Calculated properties

At the r²SCAN level, Ta2Nb3Mo2 in R-3m shows a Δ_SC of 0.58 meV, a relative width of the superconducting gap distribution of 44 %, a London length λ_L of 39 nm, a coherence length in the superconducting state of 120 nm, a phonon-enhanced Sommerfeld coefficient of 26 mJ/(K² mol of formula units) and a spin-summed Fermi-level DOS of 0.96 per eV per atom.
At the PBEsol with spin–orbit coupling level, Hf2Zn in I4/mmm shows a Δ_SC of 0.083 meV, a London length λ_L of 57 nm, a coherence length in the superconducting state of 740 nm, a phonon-enhanced Sommerfeld coefficient of 7.2 mJ/(K² mol of formula units), a spin-summed Fermi-level DOS of 0.70 per eV per atom and a plasma frequency of 4.2 eV.
At the r²SCAN level, Zr₆Bi₂P in P6̄2m, hexagonal shows a Δ_SC of 0.43 meV, a relative width of the superconducting gap distribution of 28 %, a London length λ_L of 110 nm, a coherence length in the superconducting state of 77 nm, a phonon-enhanced Sommerfeld coefficient of 24 mJ/(K² mol of formula units) and a spin-summed Fermi-level DOS of 0.69 per eV per atom.
According to PBEsol with spin–orbit coupling, CaPtSi₃ in I4mm, tetragonal has a Δ_SC of 0.098 meV, a London length λ_L of 53 nm, a coherence length in the superconducting state of 1000 nm, a phonon-enhanced Sommerfeld coefficient of 4.7 mJ/(K² mol of formula units), a spin-summed Fermi-level DOS of 0.28 per eV per atom and a plasma frequency of 4.5 eV.